## I2 Pb3 S2 (C2/m, monoclinic)
r²SCAN+SOC results
ΔHf: -0.7 eV per atom

## C2 Hf1 N3 Ti4 (C2/m, monoclinic)
GGA-PBEsol results
ΔHf: -1.5 eV per atom

## Se3 V2 (P2_1/m, monoclinic)
HSE results
remark: doubtful: it includes the strain energy of another functional's geometry
ΔHf: -0.8 eV per atom

## CrB-type tantalum monoboride
GGA-PBEsol results
ΔHf: -0.9 eV per atom

## Co4 Ir3 (R-3m, rhombohedral)
r²SCAN+rVV10 results
ΔHf: 0.1 eV per atom

## Br1 Cl5 K2 S1 (I4mm, tetragonal)
HSE results
ΔHf: -0.9 eV per atom

## wurtz-stannite Ag2ZnSiS4
r²SCAN results
ΔHf: -0.6 eV per atom

## Ga1 Mo1 Rh6 (P4/mmm, tetragonal)
r²SCAN results
ΔHf: -0.3 eV per atom